{"compound": "PtPd2Al", "space_group": "#140", "system": "Ga substituting for Pt (Ga_{Pt}), on 1 of 8 sublattice sites", "method": "r2SCAN", "N(E) within ~0.4 eV of EF [states/eV per atom]": 0.441}
{"compound": "Ba2RhIr3Sn4", "space_group": "P-4m2", "system": "neutral Ba vacancy, 30-atom cell", "method": "LDA", "N(E) within ~0.4 eV of EF [states/eV per atom]": 0.614}
{"compound": "Mg6RhAg(100) surface", "space_group": "#139", "system": "d_slab = 9.1 Å", "method": "PBEsol", "γ_surf [J/m2]": 0.99}
{"compound": "HfTa2WSi2", "space_group": "#42", "system": "neutral Hf antisite on the W site (Hf_{W}), 36-atom supercell, elemental reference states", "method": "r²SCAN+SOC", "remark": "doubtful: it includes the strain energy of another functional's geometry", "formation energy [eV]": -1.02}
{"compound": "CaLaCo4", "space_group": "F-43m", "system": "neutral La vacancy, 24-atom cell, from the pure elements", "method": "PBEsol", "formation energy [eV]": 2.25}
{"compound": "Ba3SiCl2(100) surface", "space_group": "#71", "system": "d_slab = 9.4 Å", "method": "HSE06", "computed band gap [eV]": 0.30}
{"compound": "PtZn3", "space_group": "I4/mmm", "system": "(100) surface, 5.7 Å film", "method": "HSE06", "work function [eV]": 4.29}
{"compound": "ZrCu3", "space_group": "P63/mmc", "system": "(0001) surface, 6.3 Å film", "method": "r2SCAN", "N(E) within ~0.2 eV of EF [states/eV per atom]": 0.936}